Calculated properties

bare Pnma-NiSi(010) (shortest cell edge along b), surface Ni atom (bonded to 5 Si, and to Mg of the adsorbate; 0.1 Å below the adsorbate-free surface's top heavy atom) beside intact adsorbed MgCp2, coverage 0.89 per nm²; PBEsol ΔSCF on r2SCAN+rVV10 geometries (remark: its lab check passed, but had no case like this; the thin slab distorts; the surface is metastable, as it has a lower form; partly dissociated, with a bond stretched by over 18%; its calibration, in a metal, may not carry over; at best metastable, as a reacted form is lower); BE(Ni 2p3/2) relative to the Fermi edge with single-line experimental calibration: 853.12 eV
clean NiAl(110), surface Ni atom (bonded to 6 Al and 4 Ni, and to Si of the adsorbate; 0.2 Å below the adsorbate-free surface's top heavy atom) beside reacted SiI4 (split into Si (on Al and Ni) and 4 × I (on Al and Ni)), coverage 1.08 per nm²; r2SCAN ΔSCF on r2SCAN+rVV10 geometries (remark: its lab check passed, but had no case like this; other products may be lower); BE(Ni 2p3/2) relative to the Fermi edge with single-line experimental calibration: 853.07 eV; Ni 2p3/2 core-level shift with respect to the substrate line: 0.20 eV; initial-state Ni 2p3/2 chemical shift referenced to the substrate signal: 0.26 eV; core-hole screening contribution to the Ni 2p3/2 BE shift relative to the substrate signal: -0.06 eV